Computed values

With MACE-MPA-0+D3(BJ) (machine-learned potential), we obtain for TiLi$_{2}$Br$_{6}$ (P$\bar{3}$1m, No. 162) a minimum optical phonon frequency ω$_{min}$ at the Γ point (imaginary modes negative) of 62.32 cm⁻¹.

With MACE-MPA-0 (machine-learned potential), we obtain for In$_{3}$Cs$_{3}$As$_{2}$ (R$\bar{3}$m, No. 166) a minimum optical phonon frequency ω$_{min}$ at the Γ point (imaginary modes negative) of -26.34 cm⁻¹.

Calculations on Zn$_{12}$Mo (Im$\bar{3}$, No. 204) with PET-OMat-S (machine-learned potential) yield a minimum optical phonon frequency ω$_{min}$ at the Γ point (imaginary modes negative) of 32.30 cm⁻¹.

With DFT-HSE06, we obtain for Al$_{5}$Rh$_{2}$Ti (P2/m, No. 10) a minimum optical phonon frequency ω$_{min}$ at the Γ point (imaginary modes negative) of 54.73 cm⁻¹.

With PET-MAD-S 1.6 (machine-learned potential), we obtain for InGa4AlP6 (Pmm2) a minimum optical phonon frequency ω$_{min}$ at the Γ point (imaginary modes negative) of 58.49 cm⁻¹.

With MACE-MPA-0+D3(BJ) (machine-learned potential), we obtain for GeH$_{3}$BCl$_{5}$NSi (P2$_{1}$/m, No. 11) a minimum optical phonon frequency ω$_{min}$ at the Γ point (imaginary modes negative) of 14.33 cm⁻¹.

Calculations on CaPb2S3 (I4/mmm) with PET-OMAD-S (machine-learned potential) yield a minimum optical phonon frequency ω$_{min}$ at the Γ point (imaginary modes negative) of 35.53 cm⁻¹.

Calculations on C$_{12}$H$_{12}$S$_{4}$ (P2$_{1}$/c, No. 14) (at 2 GPa) with rVV10 (remark: doubtful: the cell isn't fully relaxed) yield a minimum optical phonon frequency ω$_{min}$ at the Γ point (imaginary modes negative) of 24.17 cm⁻¹.

Calculations on InV$_{2}$O$_{6}$ (C2/m, No. 12) with PET-OMat-S (machine-learned potential) yield a minimum optical phonon frequency ω$_{min}$ at the Γ point (imaginary modes negative) of -527.5 cm⁻¹.

With DFT-PBEsol, we obtain for M-Nb2O5 (I4/mmm) (+2% uniaxial strain along [110], other dimensions held) a minimum optical phonon frequency ω$_{min}$ at the Γ point (imaginary modes negative) of -42.48 cm⁻¹.

Calculations on FeNiCu2 (I-4m2) with MACE-MPA-0 (machine-learned potential) yield a minimum optical phonon frequency ω$_{min}$ at the Γ point (imaginary modes negative) of 164.2 cm⁻¹.

Calculations on YFeC2 (P4/nmm) with DFT-PBEsol yield a minimum optical phonon frequency ω$_{min}$ at the Γ point (imaginary modes negative) of 111.6 cm⁻¹.

Calculations on Zn$_{4}$BeSe$_{4}$Te (R3m, No. 160) with MACE-MPA-0+D3(BJ) (machine-learned potential) yield a minimum optical phonon frequency ω$_{min}$ at the Γ point (imaginary modes negative) of 35.12 cm⁻¹.

With SevenNet-l3i5 (machine-learned potential), we obtain for Pt$_{5}$Co$_{6}$Ti (Cmmm, No. 65) a minimum optical phonon frequency ω$_{min}$ at the Γ point (imaginary modes negative) of 56.14 cm⁻¹.

Calculations on SnTiSr$_{3}$O$_{7}$ (I4mm, No. 107) with MACE-MPA-0+D3(BJ) (machine-learned potential) yield a minimum optical phonon frequency ω$_{min}$ at the Γ point (imaginary modes negative) of -90.54 cm⁻¹.

With PET-OMat-S+D3(BJ) (machine-learned potential), we obtain for C8H6F3NO (P-1) (at 3 GPa) a minimum optical phonon frequency ω$_{min}$ at the Γ point (imaginary modes negative) of 57.69 cm⁻¹.